Calculated properties

YScIn2N4 (Fmmm), -1.5% uniaxial strain along [010] by vdW-DF -> electron effective mass 0.17 m_e
TaTi (R3̄m) by DFT (PBE) (remark: doubtful: it includes the strain energy of another functional's geometry) -> energy relative to the P-3m1 structure -12.57 meV/atom
ordered GaSbSe₀.₅STe₁.₅, atomically thin sheet by DFT (LDA) (remark: doubtful) -> density of states at the Fermi level 0.415 states/eV per atom
ordered CsAuBr₁.₅Cl₁.₅ (Fmm2), -3.6% (100) biaxial strain by DFT (PBE) -> mean in-plane stress, positive in tension -0.802 GPa